r2SCAN+D3(BJ) run on Ta₂W₃S₈Se₂ (Cm, #8) finished: formation energy from the elements = -1.0 eV atom⁻¹
r2SCAN run on TiAg₃Zn₁₂ (P4/mmm, #123), Cd atom occupying an Ag lattice site (Cd(Ag)) (site 1 of 2), 1 in 6 finished: lattice parameter along the a axis = 4.002 Å, c = 14.94 Å, mean dopant–neighbour distance over the 12 closest atoms = 2.808 Å, per-atom volume change ΔV/V0 = 1.037 %
HSE06+D3(BJ) run on NbSe₂IBr (P1̄, #2), S atom occupying an I lattice site (S(I)), 1 in 6 finished: theoretical largest energy gap near the Fermi level = 0.935 eV, theoretical electronic gap between occupied and empty levels = 0.935 eV, total magnetization of the cell = 1 μB, largest on-site spin moment = 0.502 μB
HSE12 run on WPdNi₄ (F4̄3m, #216), neutral Ni-on-Pd antisite defect (Ni(Pd)), 24-atom cell finished: density of electronic states g(E) within roughly 0.4 eV on either side of the Fermi level = 0.481 states/eV per atom
SCAN+rVV10 run on famatinite (Cu₃SbS₄), Hf atom occupying a Sb lattice site (Hf(Sb)), 1 in 4 (remark: doubtful: it includes the strain energy of another functional's geometry) finished: substitutional energy = -4.0 eV
HSE06 run on Li₂AgMnCl₆ (P1, #1), neutral Li vacancy (V(Li)) (site 2 of 2), 30-atom cell finished: theoretical largest energy gap near the Fermi level = 1.430 eV, theoretical electronic gap between occupied and empty levels = 0.471 eV, total magnetization of the cell = 11 μB, largest on-site spin moment = 3.892 μB
AM05 run on Rb₃K₂AgSb₂ (101̄0) (R3̄m, #166), 8.7 Å film finished: theoretical band-gap energy = 0.0 eV
PBEsol run on ordered GaP₀.₆₂₅Sb₀.₃₇₅ (Pm, #6), neutral P-on-Ga antisite defect (P(Ga)) (site 7 of 8), 32-atom cell, from the pure elements finished: E_f = 1.5 eV
PBEsol run on C54 TiSi₂, Li atom occupying a Ti lattice site (Li(Ti)), 25% Li finished: density of electronic states g(E) within roughly 0.4 eV on either side of the Fermi level = 0.389 states/eV per atom
PBEsol run on PdPtGe (P31m, #157) finished: density of electronic states g(E) within roughly 0.4 eV on either side of the Fermi level = 0.227 states/eV per atom
TASK run on Cr₅Te₆Se₂ (C2/m, #12), neutral Te-on-Cr antisite defect (Te(Cr)) (next to 2 Se and 4 Te), 26-atom cell finished: density of electronic states g(E) within roughly 0.4 eV on either side of the Fermi level = 0.270 states/eV per atom, spin polarization near the Fermi level = 64.45 %, total magnetization of the cell = 26.23 μB, largest on-site spin moment = 3.639 μB
MACE-MPA-0 (machine-learned potential) run on Ba₂Ir₃O₈ (110) (C2/m, #12), 5.6 Å film finished: surface formation energy = 0.7 J m-2
MS0 run on GaAl₅ (112̄0) (P6̄m2, #187), 8.5 Å film finished: work function Φ = 4.0 eV
PET-OMat-S (machine-learned potential) run on Nb₂CrFe₂Ru (C2/m, #12) finished: compression modulus = 169 GPa
EAM (force field) run on Pt₅Cu (Cmmm, #65) (remark: without LO-TO splitting) finished: top zone-centre optical mode = 194 cm⁻¹
HSE06 run on Hg₂Zn₅Se₂Te₅ (P1, #1), neutral Zn vacancy (V(Zn)) (site 5 of 5), 28-atom cell finished: theoretical largest energy gap near the Fermi level = 1.319 eV, theoretical electronic gap between occupied and empty levels = 0.000 eV
PBEsol run on Fr₃RbAg₄ (Pmmm, #47) finished: theoretical band-gap energy = 0.0 eV
r2SCAN run on BaGeAs (112̄0) (P6̄m2, #187), 18.3 Å film finished: surface formation energy = 0.1 J m-2
LDA run on Sc₂Ti₂Ge₂N (100) (I4/mmm, #139), 4.0 Å film finished: density of electronic states g(E) within roughly 0.2 eV on either side of the Fermi level = 1.026 states/eV per atom
mBEEF run on ordered InP₀.₅As₀.₂₅Sb₀.₂₅ (P4̄m2, #115), neutral P-on-Sb antisite defect (P(Sb)), 32-atom cell finished: theoretical electronic gap between occupied and empty levels = 0.150 eV
MS0 run on thiospinel Sc₂MnS₄, neutral S vacancy (V(S)), 28-atom cell, from the pure elements (remark: not the ground state; doubtful: it includes the strain energy of another functional's geometry) finished: E_f = 5.3 eV
GW (G0W0@PBEsol) run on KBaSb (P63/mmc), (11-20) surface, 8.9 Å film finished: theoretical band-gap energy = 0.9 eV
MACE-MPA-0 (machine-learned potential) run on HfNb₂Mo₈ (C2/m, #12) finished: modulus of rigidity (Hill average) = 92.04 GPa, Young's modulus E in the Hill approximation = 248.4 GPa, Poisson's ratio νH in the Hill approximation = 0.349, polycrystalline longitudinal sound velocity = 6.209 km s⁻¹, isotropic aggregate VS = 2.988 km s⁻¹, θD^el = 392.2 K
HSE06+D3(BJ) run on PbCdBr2I2 (C2/m), neutral Pb vacancy, 36-atom cell finished: theoretical largest energy gap near the Fermi level = 3.075 eV, theoretical electronic gap between occupied and empty levels = 0.092 eV, total magnetization of the cell = 2 μB, largest on-site spin moment = 0.152 μB
mBEEF run on Cd4Zn2Se5Te (P3m1), neutral Cd-on-Zn antisite (next to 4 Se), 36-atom cell finished: theoretical largest energy gap near the Fermi level = 0.469 eV, theoretical electronic gap between occupied and empty levels = 0.469 eV
r2SCAN run on Al₃B₂P₅ (R3m, #160), Cd atom occupying an Al lattice site (Cd(Al)) (site 2 of 3), 1 in 9 finished: substitutional energy = 2.3 eV
PET-OMat-S (machine-learned potential) run on CsRbTe₃ (Cmc2₁, #36) finished: volume = 46 Å³/atom
PBEsol run on NbS (P-3m1), B substituting for S, 1 in 18 finished: density of electronic states g(E) within roughly 0.4 eV on either side of the Fermi level = 0.581 states/eV per atom
HSE06 run on LaAuCuGa₂ (110) (P4/nmm, #129), 8.7 Å film finished: work function Φ = 3.9 eV
PBEsol run on Fe₂Co₃Pt₅ (110) (P4/mmm, #123), 5.7 Å film finished: density of electronic states g(E) within roughly 0.2 eV on either side of the Fermi level = 1.358 states/eV per atom, spin polarization near the Fermi level = -58.61 %, largest on-site spin moment = 3.210 μB
PBEsol run on CoNi2Al4 (C2/m) finished: volume = 12 Å³/atom
r2SCAN run on Al₂Ge₂O₇ (P2₁/m, #11), Si atom occupying a Ge lattice site (Si(Ge)) (site 1 of 2), 1 in 8 finished: substitutional energy = -3.3 eV